## (101)-oriented α-cristobalite SiO2 with a single-silanol surface concentration of 4.9 × 10¹⁴ cm⁻², Br atom (bonded to In; accepting an H bond from O; one of 3 alike) of intact adsorbed InBr3, surface coverage 0.61 nm⁻²
r2SCAN+rVV10 results
bond length Br-In: 2.49 Å
hydrogen-bond length from H to its acceptor (accepted from O): 2.42 Å
height above the adsorbate-free surface's top heavy atom: 2.5 Å

## the reaction TaI5* → TaI4* + I* on Al-terminated Al3Ta(110) precovered with 7.2 CH3 per nm², 1.4 nm² cell
RPBE//rev-vdW-DF2 results
remark: the layer has a lower arrangement that the search missed; the layer rearranges into a higher form than its reference, and a lower one may exist; only an estimate, as no saddle converged; it binds differently on the clean surface
energy of the transition state less that on the clean surface, both relative to the gas: 1.86 eV

## aqueous cleavage of the Si-O bond of Si(OH)2-O in the ring Si(OH)2O(SiH2O) (a cluster model of strained SiO2) by H3PO4 with H3O⁺, 3 additional explicit water molecules, 1 M preassociated etchant, associative pathway
r2SCAN-D4/SMD//B3LYP-D4 results
remark: this method missed its lab check; the change with temperature is unreliable
log10 of the Eyring rate per bond in s⁻¹ (80 °C, 1 mol/L of preassociated etchant): 6.5
log10 of the Eyring rate per bond in s⁻¹ (160 °C, 1 mol/L of preassociated etchant): 5.7

## (0001) surface of α-Al2O3, hydroxylated with 15.3 bridging OH per nm², reaction O-AlMeCl* + O → O-AlCl(CH2)* + OH (hydrogen abstraction by a radical; following O-H* + AlMe2Cl → O-AlMeCl* + CH4; the grafted Al is bonded to one O and two OH of the surface), A_cell = 1.37 nm²
r2SCAN+rVV10 results
remark: not checked against measurements
activation barrier (from the adsorbed state): 0.23 eV
transition-state energy (relative to the separated reactants): -0.33 eV
reverse barrier (from the adsorbed products): 0.74 eV
overall barrier (largest rise from any state to a later one, desorption included): 0.71 eV

## GaN, gallium-site scandium adjacent to gallium-site iron, charge +1, spin 2, about C1 symmetry, nucleus: Sc with 4 N at 2.04 to 2.13 Å, part of the defect, 3.2 Å from the atom with the most spin
r2SCAN on HSE06 geometries results
remark: transition-metal guests' couplings missed their lab check
isotropic ⁴⁵Sc hyperfine coupling a: 4.28 MHz
axial ⁴⁵Sc hyperfine coupling b (A∥ = a + 2b): 0.62 MHz

## gaseous Ge(Me-amd)2, name: bis(N,N'-dimethylacetamidinato)germanium
ωB97M-V without VV10//ωB97X-D3(BJ) results
dipole moment: 2.37 D

## vacancy on the Si site near the SiO2-on-4H-SiC(1-100) interface, at a depth of 2.8 Å in the 4H-SiC from interface 1, site bound to 4 C
HISS results
remark: one site in one model; one charge is only metastable; the same calculation in HSE06 missed its lab check
transition level above valence band of 4H-SiC (-3/-4): 4.03 eV

## 4H-SiC (P6_3mc), silicon vacancy defect adjacent to carbon-site sulfur, 4H polytype, charge +1, spin 3/2, on the hexagonal site of Si and the quasi-cubic site of C, about Cs symmetry, nucleus: C with 4 Si at 1.88 to 1.90 Å, 2.91 Å from the atom with the most spin, mean of 2 alike
r2SCAN on HSE06 geometries results
remark: a state with opposed spins is lower; the ground state is unsure; in a test radical the isotropic part was over 25% off the all-electron value
isotropic ¹³C hyperfine coupling a: 7.11 MHz
axial ¹³C hyperfine coupling b (A∥ = a + 2b): 1.56 MHz

## monoclinic HfO2 (P21/c), Si on Hf's site next to W on Hf's site, charge -1, spin 1/2, about C1 symmetry, nucleus: O with 1 Si at 1.68 Å and 2 Hf at 2.10 to 2.18 Å, 3.75 Å from the atom with the most spin
HSE06 results
remark: may be spin-contaminated
net p spin on the atom (in its PAW sphere): -0.038 electrons

## clean Mo(110) surface, surface Mo atom (bonded to 10 Mo, and to 2 O of the adsorbate; 0.1 Å above the adsorbate-free surface's top heavy atom) beside intact adsorbed SO2, surface coverage 0.89 nm⁻²
PBEsol ΔSCF on r2SCAN+rVV10 geometries results
remark: at best metastable, as a reacted form is lower
core-level Mo 3d5/2 binding energy (from the Fermi level, calibrated to one measured line): 227.96 eV
core-level Mo 3d5/2 binding-energy shift (relative to the substrate's own line): 0.06 eV

## a-Ga-Zn-O (cation ratio Ga:Zn = 2:1), Zn atom (neighbours O at 1.87, 1.94, 2.00 and 2.04 Å; nearest metal Ga at 3.04 Å), sample 6, generated by quenching, no defect introduced
r2SCAN results
remark: not checked against measurements; a learned potential made the glass
initial-state Zn 1s binding-energy shift (relative to its element's mean in the defect-free film): -0.21 eV

## ordered Hf0.5Zr0.5O2 (Pc), oxygen-site carbon, polar o-phase, alternating Hf/Zr (001) layers, q = +3, 4-coordinate O site, defect point group C1
RPBE at r2SCAN's lattice results
mean distance from C to 2 O neighbours (for the defect's C): 1.400 Å

## monoclinic ZrO2, zirconium-site magnesium adjacent to oxygen-site carbon, charge +1, spin 1/2, on the O site with 3 Zr at a mean 2.09 Å, about C1 symmetry, nucleus: C with 2 O at 1.36 to 1.40 Å, 1 Mg at 2.10 Å and 1 Zr at 2.36 Å, part of the defect and with the most spin
HSE06 results
remark: this charge is never the stable one
principal ¹³C hyperfine value (smallest in size): 7.72 MHz
principal ¹³C hyperfine value (middle in size): 11.9 MHz
principal ¹³C hyperfine value (largest in size): 196 MHz
core-polarization part of the isotropic ¹³C hyperfine coupling: -68.3 MHz

## added fluorine atom in amorphous Ru72B28, in one cell, at the highest saddle of the easiest endless path, with nearby atoms B 1.89, Ru 2.11, Ru 2.22, Ru 2.27, Ru 2.28 Å away, without zero-point energy
r2SCAN results
remark: not checked against measurements; a most stable site has a host atom moved to another place, and a lower one may have been missed; for H in metallic glasses such barriers are mostly above the measured ones; a learned potential made the glass
activation energy of diffusion: 2.59 eV

## amorphous oxide with a metal composition of In:Ga:Zn = 2:3:1, O atom (bonded to 1 In and 2 Ga at 1.82 to 2.36 Å), sample 3, generated by quenching, no defect introduced
LAK on r2SCAN geometries results
remark: such values missed their lab check; a learned potential made the glass
quadrupole coupling C_Q of ¹⁷O: 4.03 MHz

## ZnO (P6_3mc), cleavage on the (0001) plane, wurtzite, cleavage between layers spaced by 1.98 Å, complementary Zn- and O-terminated faces
r2SCAN+rVV10 on r2SCAN geometries results
remark: not checked against measurements; may depend on the slab's thickness
relaxed work of separation (both faces together, in the 1×1 cell): 4.27 J/m²
rigid work of separation (both faces together, unrelaxed): 4.81 J/m²

## InN (0001) face covered with adsorbed hydrogen, reaction AlCH3(g) + H* → AlH(CH3)* (insertion in a surface bond) at a surface In atom, H-covered to 0.75 monolayer, 1.30 nm² periodic surface cell
transition-state theory on rev-vdW-DF2//r2SCAN+rVV10 results
remark: not checked against measurements; a carrier lies partly on the slab's underside
log10 of the rate constant of crossing the barrier in s⁻¹ (from the adsorbed state, 400 °C): 9.8
log10 of the rate constant of crossing the barrier in s⁻¹ (from the adsorbed state, 550 °C): 10.5
log10 of the rate constant of crossing the barrier in s⁻¹ (from the adsorbed state, 700 °C): 11.0

## Ru(10-10) with 1.1 Cl per nm² on its terrace, etch step *RuO3 + *Cl → RuO3Cl(g) (the Ru is an adatom, and takes Cl from the terrace), 0.92 nm² cell
r2SCAN+rVV10 results
remark: not checked against measurements; its electronic state is in doubt; r2SCAN+rVV10's magnetism here may be an artefact
reaction energy (to the adsorbed products, before desorption): 0.08 eV

## rutile SnO2 (P42/mnm), Al on Sn's site next to Nb on Sn's site, in its lowest form at each charge
DD-r2SCAN results
remark: not checked against measurements
transition level above valence band (+1/0): 1.00 eV
pressure coefficient of the transition level's height above the valence band (+1/0): -7 meV/GPa
pressure coefficient of the transition level's depth below the conduction band (+1/0): 61 meV/GPa

## InN (space group P6_3mc) doped with 4.5×10²⁰ cm⁻³ of S replacing 1.39% of the N atoms, periodic neutral impurities, r2SCAN lattice of the undoped host, spin-orbit coupling neglected
TASK on r2SCAN geometries results
remark: the same calculation in HSE06 missed its lab check
Fermi level above the valence band edge: 1.762 eV
rise of the absorption edge: 1.283 eV
optical effective mass of the electrons: 0.308 m_e
unscreened plasma energy: 1.41 eV

## AlN(0001) with every outermost Al singly capped (OH:H2O = 3:1), after adsorptive uptake of 2.0 HF nm⁻², removal of one surface atom as NH3(g), 1.00 nm² slab cell
r2SCAN+rVV10 results
remark: not checked against measurements; a rebuilt layer, which a real surface needn't reach; an upper bound; the polar slab has an unscreened field; the starting surface has a lower form
removal energy (at the easiest site found, with any ligands taken from the surface): 0.45 eV

## amorphous In-Ga-Zn oxide (In:Ga:Zn = 1:4:1), Zn atom (bonded to 4 O; 3.39 Å from the defect) at interstitial H (charge -1; as H on metal; nearest metals In at 1.8 Å, Ga at 2.2 Å, Ga at 2.5 Å, Ga at 2.7 Å and In at 2.8 Å)
r2SCAN results
remark: such values missed their lab check; a learned potential made the glass; usually not the lowest form at this charge; includes a lasting rearrangement of the glass
quadrupole coupling C_Q of ⁶⁷Zn: 34.6 MHz
field-gradient asymmetry η: 0.40

## AlI3 adsorbed on Al-terminated Al3Ti(110) precovered with 6.4 I per nm², slab cell with a surface area of 1.4 nm²
rev-vdW-DF2 results
remark: this method missed its lab check on clean surfaces; the layer rearranges into a higher form than its reference, and a lower one may exist; an adsorbed state may be short-lived; it may split as it lands; the layer has a lower arrangement that the search missed
adsorption energy (negative if bound): 0.60 eV
change in adsorption energy from the clean surface (positive if weaker): 3.03 eV

## amorphous Ga-Zn oxide (Ga:Zn = 1:1), Zn atom (bonded to 4 O at 1.92 to 2.07 Å) (the lower in coupling of 2 such), defect-free, quenched sample 6
r2SCAN with semicore states results
remark: such values missed their lab check; a learned potential made the glass
quadrupole coupling C_Q of ⁶⁷Zn: -21.8 MHz

## β-phase Si3N4 (0001) surface functionalized with NH2 at 6.0 groups/nm² and NH at 6.0 groups/nm², etch step (*N)2(*NH)Zr(NH2) + HF(g) + H2O(g) → (*N)2(*NH)ZrF + H2O(g) + NH3(g) (HF replacing NH2, with H2O as the proton's relay; Zr in place of the reacting Si atom; the site also has a dative bond to *NH), A_cell = 1.50 nm²
r2SCAN+rVV10 results
zero-point correction to the reaction energy (from the separated reactants to the separated products): 0.07 eV

## YAG (Y3Al5O12) (Ia-3d), Pb on Y's site
HSE06 results
remark: a charge may not be stable; this method missed its lab check on levels
zero phonon line (electron capture at charge 0): 3.61 eV
relaxation energy (electron capture at charge 0): 1.11 eV
mean phonon energy (electron capture at charge 0): 70 meV
lower bound on the Huang Rhys factor (electron capture at charge 0): 15.8
classical barrier to nonradiative capture (electron capture at charge 0): 1.41 eV
emission peak if radiative (electron capture at charge 0): 2.50 eV

## InP, phosphorus vacancy defect adjacent to indium-site tin, charge +1, spin 1/2, about Cs symmetry, nucleus: In with 3 P at 2.55 to 2.58 Å, with the most spin, mean of 2 alike
HSE06 results
remark: this charge is never the stable one
net spin on the atom (in its Voronoi cell): 0.183 electrons
net s spin on the atom (in its PAW sphere): 0.035 electrons
net p spin on the atom (in its PAW sphere): 0.086 electrons
net d spin on the atom (in its PAW sphere): 0.004 electrons

## Al(C2H5)3* on Al/Rh-terminated RhAl(110) with Rh* preadsorbed at 15.8 nm⁻², slab cell with a surface area of 1.01 nm²
RPBE//rev-vdW-DF2 results
remark: the same calculation in rev-vdW-DF2 missed its lab check on clean surfaces; an adsorbed state may be short-lived; it may split as it lands
adsorption energy (negative if bound): -1.20 eV
change in adsorption energy from the clean surface (positive if weaker): -1.04 eV

## single Ti atom adsorbed on bare Ge(100) in the p(2×2) asymmetric-dimer reconstruction, adsorbate–surface reactions permitted
PBEsol results
remark: the same calculation in r2SCAN+rVV10 missed its lab check; an atom lies within the surface; it reacts with the surface, and a lower structure may well be missing
binding energy against the free atom (positive if bound): 6.17 eV

## a Ge dangling bond (backed by three O) near the interface of nitrided GeO2 on Ge(001), 5.1 Å into the amorphous GeO2 from interface 1, total charge 0, reaction: Ge• + HF → Ge-F + H
r2SCAN results
remark: one path at one site in one model; not checked against measurements
reaction energy from separated reactants to separated products: 0.63 eV

## reaction of adsorbed Rh(CH2CHCH2)3 with adsorbed O to give adsorbed Rh(CH2CHCH2)2(CH2CHCH) and adsorbed OH on Rh(211) pre-covered with 7.9 O atoms per nm², slab cell with a surface area of 1.78 nm²
harmonic transition-state theory on r2SCAN+rVV10//rev-vdW-DF2 results
remark: the same calculation in rev-vdW-DF2 missed its lab check on clean surfaces' barriers; the layer rearranges into a higher form than its reference, and a lower one may exist; the barrier may be far too high, as the path may not begin at the reactant's lowest pose; the slab's lower magnetic state isn't used; may be too fast, as any rise to the separated fragments isn't counted
log10 of the forward rate constant in s⁻¹ (200 °C, per site at unit coverages): -1.0
log10 of the forward rate constant in s⁻¹ (300 °C, per site at unit coverages): 1.5
log10 of the forward rate constant in s⁻¹ (400 °C, per site at unit coverages): 3.2

## [Rh(H2O)6]³⁺(aq) + C2H3O2⁻(aq) ⇌ [Rh(C2H3O2)(H2O)5]²⁺(aq) + H2O, ligand, in any protonation state: acetate
DLPNO-CCSD(T)/CBS//B3LYP-D4 plus ωB97M-V/SMD solvation with no outer waters results
remark: the same calculation in ωB97M-V/SMD missed its lab check; the method's mean absolute error on like measurements is 9.5 log units
log10 of the binding constant at 25 °C: 19.2